Computed values

[transition-state theory on ωB97M-V//r²SCAN+rVV10] methylated amorphous SiO2 (a model of SiOCH), with 2.8 Si-CH3 and 1.4 OH per nm², reaction PH3 → PH2* + H* (with the H going to the surface's O, opening one of the surface's Si-O bonds), 1.45 nm² cell, gas at 10 Pa (remark: r2SCAN+rVV10 missed its lab check on sticking probabilities; a lower path may exist; one patch of a glass that a learned potential made; the slab may have a lower form; with estimated vibrations): log k (base 10, k in s⁻¹) for the surface reaction from the adsorbed state at 250 °C = -17.1